DFT results

Task: estimate the PET-OMat-S (machine-learned potential) result for VMn8 (space group I4/mmm) (remark: without LO-TO splitting).
Answer: top zone-centre optical mode 273 1/cm